crystal	system	theory	remark	²⁷Al isotropic hyperfine coupling constant [MHz]	²⁷Al dipolar hyperfine coupling b (A_∥ = a_iso + 2b) [MHz]
aluminum nitride (AlN)	V(Al)-C(N) associate, charge -1, spin 1/2, about Cs symmetry, nucleus: Al with 4 N at 1.80 to 1.91 Å, 3.79 Å from the atom with the most spin, mean of 2 alike	PBEsol on HSE06 geometries	this charge is never the stable one; the isotropic part lacks core polarization	-3.93	0.24
alpha-aluminum oxide	H(i)-Mg(Al) associate, charge +2, spin 1, about C1 symmetry, nucleus: Al with 6 O at 1.83 to 2.01 Å, 1.99 Å from the atom with the most spin	HSE	the isotropic part lacks core polarization	-12.7	-0.49